Simulation summary

With DFT (r2SCAN), we obtain for Mg4SnSiO8 (F-43m, no. 216) a formation energy of -2.8 eV/atom.
Calculations on GaAlP2 (Cm, no. 8) with DFT (r2SCAN) (remark: doubtful: it includes the strain energy of another functional's geometry) yield a formation energy of -0.6 eV/atom.
Calculations on a freestanding sheet of Zr2Pt2Te3Se5 with PW91 yield a formation energy of -0.7 eV/atom.
Calculations on RbBiF6 (R-3, no. 148) with DFT (PBEsol) yield a formation energy of -2.2 eV/atom.